DFT results

AlN(0001) with 3/4 ML NH₂ and 1/4 ML NH₃ on the top-layer Al atoms, reaction N-H* + RuCp2 → N-Ru(C5H5)* + CpH (RuCp2 = bis(cyclopentadienyl)ruthenium), surface cell area 1.00 nm², p = 10 Pa by transition-state theory on optB88-vdW//r²SCAN+rVV10 (remark: r2SCAN+rVV10 missed its lab check on sticking probabilities; the polar slab has an unscreened field) -> log10 of the net rate per site in s⁻¹ at 150 °C, for this reaction in the absence of competing ones -32.2, log10 of the net rate per site in s⁻¹ at 250 °C, for this reaction in the absence of competing ones -25.9, log10 of the net rate per site in s⁻¹ at 350 °C, for this reaction in the absence of competing ones -21.7, log10 of the net rate per site in s⁻¹ at 450 °C, for this reaction in the absence of competing ones -18.6
Pca2₁ HfO₂ with 6.25% Ce on the cation sites, film orientation (001), +1% biaxial strain, Hf₃₀Ce₂O₆₄ simulation cell, one quasi-random structure by r²SCAN+rVV10 (remark: not checked against measurements) -> a-axis length 5.304 Å, lattice parameter b 5.097 Å, unit-cell edge c 5.042 Å
reaction HCl* → Cl* + H* on Si-terminated CoSi2(111) precovered with 8.1 Cl per nm², periodic surface cell of 1.12 square nanometres by RPBE//rev-vdW-DF2 (remark: the barrier may be too high, as the path starts above the reactants' lowest state; the surface itself rearranges) -> saddle-point energy with respect to the gaseous reactant 2.61 eV, ΔE_a,app (covered − clean), with gas-phase reference states 2.25 eV
dissociation of adsorbed NH₃ into adsorbed NH₂ and H on N(CH₃)₂-precovered Mo(110) (4.5 N(CH₃)₂ per nm²), periodic surface cell of 1.12 square nanometres by rev-vdW-DF2 (remark: this method missed its lab check on clean surfaces' barriers; the layer rearranges into a higher form than its reference, and a lower one may exist; the barrier may be too high, as the path starts above the reactants' lowest state) -> activation energy from the adsorbed reactant 0.69 eV, E_TS − E(separately adsorbed products) 1.74 eV